Crystal, Space group, Method, Remark, Highest optical phonon frequency at Γ [cm^-1]
Ti₃Co₂Cu, P3̄m1, SevenNet-l3i5 (machine-learned potential), without LO-TO splitting, 189
Ba4CaTe5, R-3m, PET-OMat-S (machine-learned potential), without LO-TO splitting, 175
MgIrZn₂, I4/mmm, MACE-MPA-0 (machine-learned potential), without LO-TO splitting, 266
Ba₃Au, R3̄m, PET-OMAD-S (machine-learned potential), without LO-TO splitting, 86
La2GaAl2Ge, P-6m2, PET-OMAD-S (machine-learned potential), without LO-TO splitting, 332
Au2SnSb2, R-3m, PET-OMat-S (machine-learned potential), without LO-TO splitting, 109
Pd₈Au₂Te, C2/m, DFT-PBEsol, without LO-TO splitting, 191
Sc₂Zn, Pnma, PET-OMAD-S (machine-learned potential), without LO-TO splitting, 255
Nb4WSi3, I4/mcm, DFT-PBEsol, without LO-TO splitting, 422
La₆Co₂N, C2/m, DFT-PBEsol, without LO-TO splitting, 366
MnFeCoNi, P3m1, DFT-PBEsol, without LO-TO splitting, 342
BaIrAs2, Cmcm, PET-OMAD-S (machine-learned potential), without LO-TO splitting, 220
Co₄Pd, R3̄m, SevenNet-l3i5 (machine-learned potential), without LO-TO splitting, 314
CuGaSTe, Cc, MACE-MPA-0 (machine-learned potential), without LO-TO splitting, 282
Mn2ZnO6, P-31m, PET-OMat-S (machine-learned potential), without LO-TO splitting, 605
Ba₃Ag₂Sn₂, C2/m, DFT-PBEsol, without LO-TO splitting, 141
LaPdZn2Si, Imm2, PET-OMat-S (machine-learned potential), without LO-TO splitting, 291
HfZr₂N, R3̄m, PET-OMat-S (machine-learned potential), without LO-TO splitting, 470
SrAuBiSe₃, P2₁/m, PET-MAD-S 1.6+D3(BJ) (machine-learned potential), without LO-TO splitting, 183
Mg₅Zn₄Al₄, I4/m, DFT-PBEsol, without LO-TO splitting, 289
Rb₂Cd₂OSe₂, C2/m, MACE-MPA-0 (machine-learned potential), without LO-TO splitting, 502
Au₈Ga₂Sb, C2/m, DFT-PBEsol, without LO-TO splitting, 178
Ni₂AgCuIn₈, P422, MACE-MPA-0 (machine-learned potential), without LO-TO splitting, 171
Ni₅SiSe₂, I4/mmm, rVV10, without LO-TO splitting, 310